Simulation summary

Within DFT-PBEsol, ordered HgS0.2Se0.2Te0.6 (No. 160) (+2% [0001] uniaxial strain, lateral dimensions fixed) (remark: without LO-TO splitting) is found to have an ω_max(Γ) of 234 cm^-1. AsCs2F6Rb (No. 225) (uniaxially strained by -0.8% along [110]) was studied in DFT-HSE06 (remark: without LO-TO splitting), where its ω_max(Γ) equals 480 cm^-1.